With r²SCAN+rVV10, we obtain for Dy2CdS4 (space group Fd-3m, #227) (for T = 300 K) a 50% thermal conductivity accumulation frequency of 27 1/cm and a 90% thermal conductivity accumulation frequency of 94 1/cm. Calculations on Cd2ZnSe2S (space group Cmc21, #36) with r²SCAN+rVV10 yield a Cd RMS displacement per axis at 298 K of 0.137 angstrom, a Zn RMS displacement per axis at 298 K of 0.122 angstrom, a Se RMS displacement per axis at 298 K of 0.118 angstrom and a S RMS displacement per axis at 298 K of 0.111 angstrom.